When orthorhombic MgCd$_2$Zn$_2$S$_5$ (Imm2) ((001) plane strained biaxially by -1%) is calculated with DFT-r2SCAN, the volume is 22.2 Å³/atom.
We ran DFT-HSE06 on tetragonal Mn3AgN (No. 115) and found that its computed band gap is 0.00 eV.
When tetragonal Sc$_2$ZnIn (P4/mmm) is calculated with DFT-PBEsol, the volume is 19.7 Å³/atom.
We ran r2SCAN+D3(BJ)-ATM on MgGa2HfO6 (R3) (+1.2% uniaxial strain along [11-20]) and found that its computed smallest direct gap is 4.387 eV.
We ran PET-OMat-S (machine-learned potential) on hexagonal YScAl$_6$ (P$\bar{6}$m2) and found that its formation energy is -0.40 eV/atom.
We ran EAM (force field) on cubic Ti$_6$CuPd (Pm$\bar{3}$) (remark: without LO-TO splitting) and found that its highest zone-center phonon is 417 cm-1.
When tetragonal Pd$_5$Ni (P4/mmm) is calculated with PET-OMat-S (machine-learned potential), the volume is 14.6 Å³/atom.
When triclinic Cu$_4$Zn$_2$Sn$_2$Se$_7$S (P1) (pressure: 1.5 GPa) is calculated with PET-MAD-S 1.6 (machine-learned potential) (remark: without LO-TO splitting), the highest zone-center phonon is 302 cm-1.